DFT results

When La1 Ni1 Rh1 Sb1 Sn1 (P4/nmm, #129) is calculated with PET-OMat-S (machine-learned potential) (remark: without LO-TO splitting), the highest Γ-point phonon frequency is 237 cm⁻¹.